First-principles data

* ordered In$_{0.4}$Ga$_{0.4}$Al$_{0.2}$N (space group #160): DFT-HSE06 calculated band gap 1.6 eV
* ordered Mg$_{0.5}$Cd$_{0.5}$Te$_{0.5}$S$_{0.5}$ (space group #6), +5.4% shear strain between [001] and [010]: GW (G₀W₀@r2SCAN) calculated band gap 2.2 eV